DFT results

When the reaction O-Mn(EtCp)* + HCOOH → O-Mn(O2CH)* + EtCpH (co-reactant's ligand exchange; following O-H* + Mn(EtCp)2 → O-Mn(EtCp)* + EtCpH; the grafted Mn is bonded to one O and one OH of the surface) on α-cristobalite SiO2(101) with 4.9 Q3 silanols (single Si-OH) per nm² (1.63 nm² cell) is calculated with rev-vdW-DF2//r2SCAN+rVV10 (remark: r2SCAN+rVV10 missed its lab check on barriers), the activation barrier (largest rise from a minimum to a saddle) is 0.37 eV, the transition-state energy (relative to the separated reactants) is -0.49 eV, the reverse barrier (largest rise from a minimum to a saddle) is 0.75 eV and the overall barrier (largest rise from any state to a later one, desorption included) is 0.90 eV.